First-principles data

Calculations on the gas-phase reaction SnCl2(NH2)2 → SnCl2(NH2) + NH2 with a collision-limit estimate on PBE0-D3(BJ) (remark: not checked against measurements) yield an upper-bound log10 k(p→∞) at 200 °C, with k in s⁻¹ of -13.1, an upper-bound log10 k(p→∞) at 300 °C, with k in s⁻¹ of -7.7 and an upper-bound log10 k(p→∞) at 400 °C, with k in s⁻¹ of -3.8. With r2SCAN on r2SCAN+rVV10 geometries, we obtain for a C atom (bonded to 3 F and C) of intact adsorbed CF3COOH on bare Rh(111) slab (θ = 1.01 nm⁻²) an initial-state Bader charge of C (no core hole) of 1.86 e, an atoms-in-molecules (AIM) charge on C with the core vacancy present and its charge counted of 0.88 e and an increase in the adsorbate's Bader electron population with the core hole (an overestimate of the charge transfer) of 0.59.